Simulation summary

| compound | symmetry | system | theory | remark | result |
|---|---|---|---|---|---|
| C | P63/mmc, #194 | (0001) facet, C-terminated, with C and C beneath | r²SCAN+rVV10 | - | energy per unit area to cleave the crystal 22.2 meV/Å²; mean tensile surface stress (τ11 + τ22)/2 0.0 N/m |
| cubic perovskite SrTiO3 | - | V_Sr×, Sr-rich | r2SCAN | - | defect formation energy (no ionic relaxation) 10.34 eV; ΔM_tot 0.0 μ_B |
| triclinic WO3 | P-1 | (010) surface, ending in 2 O over W2O4, from the bulk band edges | HSE06 | - | ionisation energy 8.9 eV |
| LaCuSe2 | P21/c, #14 | La_Cu | r²SCAN with HSE06 band edges | - | ZPL for capture of a valence-band hole (initial charge state +1) 1.33 eV; structural relaxation energy after a defect of charge +1 captures a hole 0.30 eV; ⟨ħω⟩ (h⁺ capture, initial q = +1) 16 meV; lower-bound Huang-Rhys factor for capture of a hole by the defect with charge +1 18.7; classical nonradiative hole-trapping barrier (defect charge +1 before capture) 0.91 eV; luminescence peak if a centre of charge +1 captures a hole radiatively 1.04 eV |
| SbAsTe3 | C2/m | (201) surface, ending in Te over Te and As, from the bulk band edges | HSE06 | - | electron affinity χ 4.4 eV |
| monoclinic ZrO2 | - | nearest-neighbor F_i–F_O pair | PBE0 | F_O–F_i can rearrange into a lower defect; F_i can rearrange into a lower defect | E_bind for F_O• + F_i′ -> (F_O–F_i)× (positive = bound) 0.67 eV; E_bind for F_O× + F_i′ -> (F_O–F_i)′ (positive = bound) 0.62 eV |
| SrGa2O4 | P21/c, #14 | V_Ga, site 4e at 0.35 0.14 0.57 | r²SCAN with HSE06 band edges | further charges may be stable | number of unpaired electrons (q = +2) 1; number of unpaired electrons (q = +1) 0.00; number of unpaired electrons (q = 0) 1; number of unpaired electrons (q = -1) 0.00; number of unpaired electrons (q = -3) 0.00 |
| BaZrF6 | Cmme | (111) surface, ending in F (out of BaF2) over F, BaF (out of BaF2) and Zr, from the bulk band edges | HSE06 | - | ionisation energy 10.2 eV |